MnMgSSe (Pmm2) / PBE (remark: not the ground state) / Hill-averaged shear modulus GH 16.41 GPa / E_Hill 44.56 GPa / largest local magnetic moment (spin contribution) 4.161 μ_B / mh* (harmonic average over directions) 0.455 m0